1. Ag<sub>2</sub>LiPd<sub>3</sub>Sc<sub>6</sub> (Immm, orthorhombic): r2SCAN mean distance from Li to its 8 nearest neighbours 2.896 Å
2. Ga<sub>3</sub>Cd<sub>2</sub>LiSc<sub>6</sub> (Immm, orthorhombic): r2SCAN mean distance from Li to its 8 nearest neighbours 2.940 Å